Simulation summary

r2SCAN+U predicts that CsFeAsF6 (C2) has a ⟨V_Bader⟩(Cs) of 37.7 Å³, a ⟨V_Bader⟩(Fe) of 10.8 Å³, a ⟨V_Bader⟩(As) of 14.1 Å³ and a ⟨V_Bader⟩(F) of 15.9 Å³. r²SCAN predicts that orthorhombic Ti₂MnRh₃ (Cmmm) has a ⟨V_Bader⟩(Ti) of 9.3 Å³, a ⟨V_Bader⟩(Mn) of 11.1 Å³ and a ⟨V_Bader⟩(Rh) of 19.0 Å³.